Task: estimate the HISS result for N_O near the a-Al$_2$O$_3$/a-InGa$_3$Zn$_2$O$_8$ interface (1.2 Å into the amorphous Al2O3 from interface 1, at a site bonded to 2 Al + 1 Ga) (remark: one site in one model; the same calculation in HSE06 missed its lab check).
Answer: E(0/-1) − E$_V$, with E$_V$ of amorphous InGa$_3$Zn$_2$O$_8$ 2.71 eV

Task: estimate the DFT (r2SCAN) result for Zn_Hf near the a-HfO$_2$/a-InGa$_3$Zn$_2$O$_8$ interface (2.5 Å into the amorphous HfO2 from interface 2, at a site bonded to 6 O) (remark: one site in one model; a metastable level in HSE06; the glass itself may hold the carrier; not converged with the cell's size; the same calculation in HSE06 missed its lab check).
Answer: E(-1/-2) − E$_V$, with E$_V$ of amorphous InGa$_3$Zn$_2$O$_8$ 0.41 eV